DFT results

According to PBEsol on r²SCAN+rVV10 geometries, perovskite CaTiO3 with 2 Ba for Ca and 2 Zr for Ti in 8 formula units (one quasi-random cell, stress-free, space group Cc, pseudocubic axes a ≤ b ≤ c) (remark: not checked against measurements) has a mean O Born charge Z* parallel to a of -2.93 e, an average Born effective charge of O along the b axis of -2.93 e and a Born effective charge along c averaged over all O ions of -2.71 e.
According to harmonic transition-state theory on RPBE//rev-vdW-DF2, the elementary step OCHCHCO* + * → OCCHCO* + H* on Rh(100) has a log10 kf(200 °C) in s⁻¹ of 10.1, a log10 kf(300 °C) in s⁻¹ of 10.8, a log10 kf(400 °C) in s⁻¹ of 11.2, a 300 °C reverse rate constant per site at unit coverages, log10(k/s⁻¹) of 8.2 and a log₁₀ of the surface reaction probability per collision from the gas phase at 300 °C of 0.0.
According to HSE06-D3(BJ)//r²SCAN+rVV10, the etch step Cl2(g) → Cl (on 1 Hf and 1 O) + Cl (on 1 Hf), with the surface's Hf-O parted (Cl2 breaking its Cl-Cl bond) on pristine monoclinic HfO2(-111) (cell area 1.31 nm²) (remark: not checked against measurements; a higher saddle may lie on the way; the saddle covers only a later part of the step) has an activation energy Ea, referenced to the adsorbed state of 0.13 eV and a transition-state energy relative to the separated reactants of -0.53 eV.
At the r2SCAN level, an yttrium-on-hafnium substitution next to a hydrogen interstitial defect (Y_Hf–H_i) in HfZrO4 (HZO) (Pc, monoclinic) (ordered alloy, lowest-energy configuration for each charge state) (remark: not checked against measurements) shows an Ω_rel for q = -2 with EF at the valence-band maximum of 9.9 Å³, a V_rel (q = -2, EF = CBM) of 5.7 Å³, a linear strain dependence of the formation energy under in-plane biaxial tension on (001), defect charge -2, Fermi level pinned at the valence band edge of -88 meV/% and a formation energy change per unit tensile strain under [100] uniaxial stress, q = -2, EF at the valence band maximum of 23 meV/%.
According to r²SCAN molecular dynamics, one impact of a neutral 25 eV Ar atom on clean TiN(100) surface (at normal incidence, aiming point 0.1 Å from the highest-lying atom (N), impact line 0.10 Å from top N and 0.10 Å from Ti 2.2 Å deeper than the top, slab temperature 0 K, depths taken below the host's highest atom, negative above it) (remark: one trajectory, not a mean) has a total kinetic energy of the slab atoms after 54.3 fs of 5.77 eV, a total kinetic energy of the slab atoms after 70.4 fs of 6.65 eV, a total kinetic energy of the slab atoms after 83.9 fs of 6.59 eV, a total kinetic energy of the slab atoms after 97.6 fs of 7.34 eV, a total kinetic energy of the slab atoms after 124 fs of 11.83 eV and a total kinetic energy of the slab atoms after 138.6 fs of 8.13 eV.
At the r²SCAN+rVV10 level, CoCp(CO)2 adsorbed on bare β-Ga2O3(010) (molecularly adsorbed at 0.73 per nm²) (remark: not checked against measurements; the surface is metastable, as it has a lower form; a bond of the surface opens) shows an adsorption energy, negative when adsorption is favourable of -2.69 eV.
At the LC-ωPBE-D3(BJ)/SMD//B3LYP-D4 with no outer waters level, the aqueous conversion of [Cd(HSO4)(H2O)5]⁺ (octahedral, singlet, ligand bound by 1 sulfuryl O, protonated at sulfuryl O) to [Cd(HSO4)(H2O)6]⁺ (capped octahedral, singlet, ligand bound by 1 sulfuryl O, protonated at sulfuryl O) (balanced by liquid water; ligand, in any protonation state: sulfate) (remark: not checked against measurements) shows a standard Gibbs energy difference (products − reactants) at 25 °C of 13.9 kJ/mol.
At the HSE06 + transition-state theory with a kT/h prefactor level, a Si dangling bond (backed by two C and one O) near the interface of SiO2 on 3C-SiC(001) (0.8 Å into the 3C-SiC from interface 1, total charge 0, reaction: Si• + HF → Si-F + H) (remark: one path at one site in one model; the released atom ends up bonded, not free; not checked against measurements) shows an order of magnitude, log10(k/s⁻¹), of the forward rate with zero-point vibrational energy correction at 125 °C of -5.9 and an order of magnitude, log10(k/s⁻¹), of the forward rate with zero-point vibrational energy correction at 400 °C of 2.0.
At the r2SCAN level, N at a vacancy of Os near Os on Al's site in Os2Al3 (I4/mmm, tetragonal) (replacing one 2a Al atom) (remark: it's magnetic in only some functionals) shows a point-defect relaxation volume from a 245-site supercell calculation of 2.7 Å³, a shortest defect–Al distance of 1.81 Å and a QTAIM charge of the N defect atom of -2.64 e.
At the r2SCAN level, interstitial In near the interface in model 2 of a-SiO2 on a-InGaZnO4 (3.7 Å from interface 2 in a-SiO2, bonded to 4 O for q = +3 and to 1 O for q = +1) (remark: one site in one model; a metastable level in HSE06; includes a wider rearrangement of the stack; not converged with the cell's size; the same calculation in HSE06 missed its lab check) shows a thermodynamic transition level ε(+2/+1) relative to the valence band maximum of amorphous InGaZnO4 of 1.13 eV.
At the r²SCAN+rVV10//rev-vdW-DF2 level, the elementary step Mo(C6H6)2* → Mo(C6H6)* + C6H6* on the Si-terminated tetragonal MoSi2(112) slab bearing 19.4 Mo per nm² (A = 1.65 nm²) (remark: the same calculation in rev-vdW-DF2 missed its lab check on clean surfaces' barriers; the barrier may be far too high, as the path may not begin at the reactant's lowest pose; the surface itself rearranges; only an estimate, as no saddle converged) shows a TS energy vs. gas-phase reactant of -5.28 eV.
According to r2SCAN, an O atom (bonded to 2 In and 2 Zn; 3.72 Å from the defect) at an O vacancy (charge +2; the missing O was bonded to 2 In and 1 Zn; nearest metals Zn at 1.5 Å, In at 2.1 Å, Zn at 2.7 Å, In at 2.9 Å and Zn at 3.1 Å) in amorphous InZnO_x (In/Zn = 2/1) (remark: such values missed their lab check; a learned potential made the glass) has a nuclear quadrupole coupling constant C_Q of ¹⁷O of 2.57 MHz and a η (EFG) of 0.58.
According to RPBE//rev-vdW-DF2, the reaction Cu(hfac)2(g) + Al(CH3CH(CH2)CH3)3(g) → CuAl(s) + 2 Hhfac(g) + 1/2 CH3CH(CH3)CH3(g) + 5/2 CH3C(CH2)CH3(g) (Hhfac: hexafluoroacetylacetone (enol), hfac: hexafluoroacetylacetonate) (remark: this method missed its lab check, putting depositions too far uphill) has an E_elec(products) − E_elec(reactants) of -0.69 eV, a free energy change of the reaction at 200 °C, 1 bar of each gas of -3.24 eV, a free energy change of the reaction at 300 °C, 1 bar of each gas of -3.73 eV and a free energy change of the reaction at 400 °C, 1 bar of each gas of -4.21 eV.
According to RPBE on r²SCAN geometries, Si at an W site in a-W36Si14N50 (averaged over the different sites) (remark: not checked against measurements; a learned potential made the glass; some hops don't start from their lowest state; some hops end in hardly any well; sites were chosen for an easy hop of the host's atom) has an Ea(vacancy hop) − Ea(W self-hop), from barrier difference minus vacancy binding of -0.57 eV.
According to HSE06, a chromium interstitial defect (Cr_i) in zinc-blende SiGe (F-43m, cubic) (an ordered alloy, charge +1, spin 5/2, about Td symmetry, nucleus: Ge with 4 Si at 2.40 to 2.46 Å and 1 Cr at 2.82 Å, 2.82 Å from the atom with the most spin, mean of 6 alike) (remark: the isotropic part lacks core polarization) has an isotropic ⁷³Ge hyperfine constant of -0.70 MHz and a ⁷³Ge axial hyperfine parameter b (defined by A∥ = a + 2b) of -0.65 MHz.
At the rev-vdW-DF2 level, Ru(dmbd)(CO)2 adsorbed on Al/Ru-terminated RuAl(110) (dmbd: 2,3-dimethylbutadiene) shows a shortest interfacial Ru–Al bond, adsorbate Ru to surface Al of 2.59 Å, a shortest bond between an Ru atom of the adsorbate and an Ru atom of the surface of 2.68 Å, a shortest interfacial C–Ru bond, adsorbate C to surface Ru of 2.10 Å, a shortest interfacial H–Ru bond, adsorbate H to surface Ru of 2.01 Å, a shortest interfacial C–Al bond, adsorbate C to surface Al of 2.32 Å and a shortest interfacial O–Ru bond, adsorbate O to surface Ru of 2.24 Å.
At the r²SCAN+rVV10//rev-vdW-DF2 level, the reaction AlH2(iPr-amd)* → AlH2* + iPr-amd* on Al-terminated NiAl(100) (iPr-amd: N,N'-diisopropylacetamidinate) (remark: this method puts whole depositions too far uphill) shows a reaction energy for separately adsorbed reactants and products of -0.18 eV.
At the HSE06 level, Au on Al's site in luzonite Ga3AlAs4 (P-43m) (an ordered alloy) (remark: a lower state may be missing) shows a most positive thermodynamically stable charge state of 0.00 e.
According to LAK on r²SCAN geometries, an O atom (bonded to 1 In and 3 Ga; to 1 In and 2 Ga without the defect; 2.56 Å from the defect) at an O vacancy holding one H (charge -1; as H on metal; the missing O was bonded to 3 In and 1 Ga; nearest metals Ga at 1.7 Å, In at 1.9 Å, In at 2.4 Å, In at 2.5 Å and In at 3.6 Å) in amorphous In-Ga oxide (In:Ga = 3:1) (remark: such values missed their lab check; a learned potential made the glass; it may ionize in a larger cell; metals trap two of the electrons, and in HSE06 such forms are almost never as stable as charge +1) has a nuclear quadrupole coupling constant C_Q of ¹⁷O of -4.31 MHz.
According to r²SCAN+rVV10, the band of the O-H stretch of weakly hydrogen-bonded OH bonded to Si (2 modes per cell) at the reacting site after the step O-HfCl3* + O → O-HfOCl2* + Cl (earlier: HfCl4 binds at O-H and loses Cl as HCl) on α-cristobalite SiO2(101) with 4.9 single silanols per nm² (1.6 nm² cell) (remark: such values missed their lab check in r2SCAN+rVV10; the product may have lower forms) has an intensity-weighted average harmonic wavenumber of 3764 cm-1 and a harmonic wavenumber after deuteration (H → D) of 2741 cm-1.
At the r²SCAN on HSE06 geometries level, C on Al's site next to a vacancy of Al in alpha-Al2O3 (R-3c) (charge 0, spin 1, about C1 symmetry, nucleus: Al with 6 O at 1.81 to 2.05 Å, 10.75 Å from the atom with the most spin) (remark: the ground state is unsure; the isotropic part lacks core polarization) shows an a_iso(²⁷Al) of -9.20 MHz and a ²⁷Al dipolar hyperfine coupling b (A∥ = a_iso + 2b) of 0.32 MHz.
According to r²SCAN on HSE06 geometries, a technetium-on-aluminum substitution (TcAl) in AlN (aluminum nitride) (charge -2, spin 2, about Cs symmetry, nucleus: Al with 4 N at 1.82 to 1.91 Å, 3.33 Å from the atom with the most spin, mean of 2 alike) (remark: the isotropic part lacks core polarization) has an a_iso(²⁷Al) of 3.94 MHz and a ²⁷Al dipolar hyperfine coupling b (A∥ = a_iso + 2b) of 0.42 MHz.
At the RPBE//r²SCAN+rVV10 level, the removal of one surface atom as NbBr3(g) on Br adsorbed on clean Nb(110), coverage 6.5 nm⁻² (cell area 0.92 nm²) (remark: not checked against measurements; an upper bound) shows a ΔE_rem (minimum over sites found, any ligands supplied by the surface) of 6.21 eV.
At the r²SCAN+rVV10 level, a neutral P atom on C's site in clean C(001)-2×1 (diamond) (surface supercell of 1.01 nm²) (remark: this method missed its lab check; a carrier lies partly on the slab's underside; its electronic state is in doubt; the reference's carrier lies at the surface, so it depends on that one's depth) shows a ΔE_seg (L9 → L3, trough site between dimer rows), <0 favourable of -2.56 eV, a fourth-layer segregation energy between the dimer rows, referenced to the ninth layer, negative if favourable of -1.75 eV, a layer-9-to-layer-4 segregation energy, beneath-dimer-row position, negative values favour segregation of -0.06 eV and a segregation energy from the ninth to the sixth atomic layer, negative if favourable of -0.42 eV.
At the HSE06 on r²SCAN geometries level, an In atom (neighbours O at 2.13, 2.13, 2.15, 2.19 and 2.20 Å; nearest metal Zn at 2.96 Å; 5.37 Å from the defect) at an O vacancy with one H 2.0 Å away (charge 0; as H on metal; the missing O was bonded to 4 Zn; the metals nearest to the vacant site are Zn at 1.9 Å, Zn at 1.9 Å, Zn at 2.3 Å, Zn at 2.4 Å and Zn at 3.4 Å) in amorphous InZnO_x (In/Zn = 1/5) (remark: a learned potential made the glass; it may ionize in a larger cell; this form is never the stable one in HSE06) shows a Ns↑ − Ns↓ in the atom's PAW sphere of 0.002 electrons, an atomic p spin population (PAW sphere) of 0.001 electrons and a d component of the site-projected spin magnetisation (PAW sphere) of 0.000 electrons.
At the optB88-vdW on rev-vdW-DF2 geometries level, an ordered monolayer of the phosphonic acid C6H6F9O3P (R-PO(OH)2 → RPO3H* + H*, R = 1H,1H,2H,2H-perfluorohexyl, H* on a surface anion) on bare SnO2(110) in the rutile structure (1.86 molecules/nm², 2 per cell) (remark: not checked against measurements; sensitive to the slab's thickness; protons moved, so the layer isn't quite the equation's product) shows a SAM formation energy per molecule vs the unfunctionalized surface and gas-phase precursor (negative if exothermic) of -4.66 eV.
At the LAK on r²SCAN geometries level, an O atom (bonded to 3 In at 2.05 to 2.17 Å) in amorphous In2O3 (defect-free, quenched sample 5) (remark: such values missed their lab check; a learned potential made the glass) shows a nuclear quadrupole coupling constant C_Q of ¹⁷O of 4.84 MHz.
According to HISS, a P-site vacancy with F added, near the interface of Al2O3 on InP(001) terminated by In (d = 2.0 Å into InP, measured from interface 1 (Al2O3 on the upper, cation-terminated (001) face of InP)) (remark: one site in one model; includes a wider rearrangement of the stack; its depth differs with its charge; not checked against measurements) has a ΔE(passivation) with F2 molecules as the source or sink of atoms, for εF at midgap in InP (negative values exothermic) of -4.16 eV and an energy of passivation by HF with release of 1/2 H2 (exothermic if negative), Fermi level at mid-gap of InP of -1.12 eV.
According to r²SCAN+rVV10, a free-standing (111) film of 5 cation layers cut from cubic (Fm-3m) ZrO2 (at +3% biaxial strain, bare, held to its symmetry) (remark: not checked against measurements; keeps its phase only while its symmetry is held) has a surface stress along the 7.40 Å cell edge (tensile positive) of 5.27 N/m, a surface stress ⊥ 7.40 Å cell edge (+ tensile, − compressive) of 5.26 N/m and an absolute shear surface stress along the 7.40 Å lattice vector of 0.01 N/m.
According to HSE06 on r²SCAN geometries, an In atom (bonded to 6 O; 3.77 Å from the defect) at an O vacancy (charge +2; the missing O was bonded to 1 In and 2 Ga; nearest metals Ga at 1.7 Å, Ga at 2.0 Å, In at 2.5 Å, Ga at 3.0 Å and Ga at 3.0 Å) in amorphous InGaO_x (In/Ga = 1/2) (remark: such values missed their lab check, which had only other elements; a learned potential made the glass) has a C_Q(¹¹⁵In) of -173 MHz.
According to LDA, polar orthorhombic (Pca21) HfO2 with Al on 12.5% of the cation sites and compensating vacancies on 3.12% of the O sites ((001) film at 0% biaxial strain, one quasi-random Hf28Al4O62 cell, uniform polarization reversal with the polar and spacer layers swapping roles) (remark: not checked against measurements; a more distorted form of the stress-free polar phase is lower) has an energy barrier for polarization reversal of 15.6 meV per formula unit, an energy of the switched state referenced to the as-built state, dopants staying on the same sites of -24.9 meV per formula unit and a ferroelectric polarization Ps along c, half of the total reversal 2P_s of 33.7 μC/cm².
According to ωB97X-D3(BJ), the reactant-side complex (gas-phase protolysis, Si(OCH3)3(OH) + H2O → Si(OCH3)2(OH)2 + CH3OH) (multiplicity = 1) has a H-O bond distance (bond that forms during the reaction) of 1.95 Å and a H-O Mayer bond order (bond formed by the reaction) of 0.04.